Calculated properties

Crystal	Symmetry	Case	Theory	Result
InSnSb	P3m1	-1.5% uniaxial strain along [0001]	hybrid DFT (HSE06)	electronic density of states near the Fermi level (within about 0.2 eV) 0.312 states/eV per atom
monoclinic TiNbSe4 (titanium niobium selenide)	P2/m	-	r2SCAN+D3(BJ)	cell volume per atom 21.8 A^3/atom